DFT results

compound, symmetry, system, theory, remark, result, experimental value
In2N5Sc3, Immm, -, r²SCAN, doubtful: it includes the strain energy of another functional's geometry, enthalpy of formation -1.28 eV per atom, -
orthorhombic Cu2GeSe3, -, -, PBE, -, enthalpy of formation -0.24 eV per atom, "formation enthalpy = -173.9 kJ/mol (298 K, EMF)"
AlBN2 (11-20) surface, R3m, 5.7 Å film, HSE06@PBE, -, VBM depth below vacuum 6.22 eV, -
N5Sc4Y, C2/m, "C atom occupying a N lattice site (next to 6 Sc), 1 in 15", PBE, doubtful, total spin magnetic moment of the cell 0.103 μB; largest atomic spin magnetic moment 0.032 μB, -